{"compound": "cubic gallium arsenide", "space_group": "F-43m, #216", "system": "Ga-core undissociated 60° dislocation with O on the As site,, Burgers vector 1/2⟨110⟩, line along ⟨110⟩, glide plane (111), core structure: glide set, with a 5/7 ring and a single period, one defect per 16.0 Å of line", "method": "dielectric-dependent r2SCAN hybrid on r2SCAN geometries", "remark": "the same calculation in r2SCAN missed its lab check in Si; includes the potential of a charged line, which depends on the cell", "binding energy to the dislocation (positive if they attract, Fermi level at mid-gap, charge -1 at the core and +1 in the bulk) [eV]": 1.62}
{"compound": "InP", "space_group": "F-43m", "system": "Si on In's site at the In core of the Lomer edge dislocation, Burgers vector 1/2⟨110⟩, line along ⟨110⟩, glide plane (001), core structure: 5/7 ring, one defect per 16.7 Å of line", "method": "DFT-r2SCAN", "remark": "this method missed its lab check in Si; includes the potential of a charged line, which depends on the cell; the crystal between the cell's cores is strongly sheared", "binding energy to the dislocation (positive if they attract, charge +1) [eV]": 1.44}
{"compound": "Si", "space_group": "Fd-3m", "system": "Ti on Si's site at the perfect 60° dislocation, Burgers vector 1/2⟨110⟩, line along ⟨110⟩, glide plane (111), core structure: glide set, with a 5/7 ring and its core atoms paired along the line, one defect per 15.4 Å of line", "method": "DFT-r2SCAN", "remark": "this method missed its lab check", "binding energy to the dislocation (positive if they attract, Fermi level 0.21 eV above the valence band) [eV]": 1.53, "binding energy to the dislocation (positive if they attract, Fermi level 0.34 eV above the valence band) [eV]": 1.53}
{"compound": "cubic silicon carbide", "space_group": "F-43m, #216", "system": "interstitial B at the Si-core 90° Lomer dislocation, Burgers vector 1/2⟨110⟩, line along ⟨110⟩, glide plane (001), core structure: 5/7 ring, one defect per 12.3 Å of line", "method": "HSE06 on r2SCAN geometries", "remark": "the same calculation in r2SCAN missed its lab check in Si; the crystal between the cell's cores is strongly sheared", "binding energy to the dislocation (positive if they attract, Fermi level at mid-gap, charge +1 at the core and +3 in the bulk) [eV]": 3.72, "binding energy to the dislocation (positive if they attract, charge +1) [eV]": 4.46}
{"compound": "cubic germanium", "space_group": "Fd-3m, #227", "system": "Ge-site C impurity at the 90-degree Shockley partial dislocation, Burgers vector 1/6⟨112⟩, line along ⟨110⟩, glide plane (111), core structure: glide set, with the single-period reconstruction, one defect per 16.1 Å of line", "method": "HSE06 on r2SCAN geometries", "remark": "the same calculation in r2SCAN missed its lab check in Si; an electronic state is unsure", "binding energy to the dislocation (positive if they attract, Fermi level 0.04 eV above the valence band) [eV]": 0.87, "binding energy to the dislocation (positive if they attract, Fermi level 0.61 eV above the valence band) [eV]": 0.87}
{"compound": "GaSb", "space_group": "F-43m", "system": "Ga vacancy at the Ga core of the 90° Shockley partial, Burgers vector 1/6⟨112⟩, line along ⟨110⟩, glide plane (111), core structure: glide set, with the double-period reconstruction, one defect per 17.3 Å of line", "method": "DFT-r2SCAN", "remark": "this method missed its lab check in Si; includes the potential of a charged line, which depends on the cell", "binding energy to the dislocation (positive if they attract, Fermi level at mid-gap, charge +1 at the core and -3 in the bulk) [eV]": 0.97, "binding energy to the dislocation (positive if they attract, charge -1) [eV]": 0.90}
{"compound": "cubic gallium phosphide", "space_group": "F-43m, #216", "system": "interstitial Zn at the Ga-core 90° Lomer dislocation, Burgers vector 1/2⟨110⟩, line along ⟨110⟩, glide plane (001), core structure: 5/7 ring, one defect per 15.4 Å of line", "method": "HSE06 on r2SCAN geometries", "remark": "the same calculation in r2SCAN missed its lab check in Si; may be much too strong, as the cell's other dislocations add to the shear; the crystal between the cell's cores is strongly sheared", "binding energy to the dislocation (positive if they attract, Fermi level at mid-gap, charge 0 at the core and +2 in the bulk) [eV]": 1.88, "binding energy to the dislocation (positive if they attract, charge +2) [eV]": 1.77, "binding energy to the dislocation (positive if they attract, charge 0) [eV]": 2.17}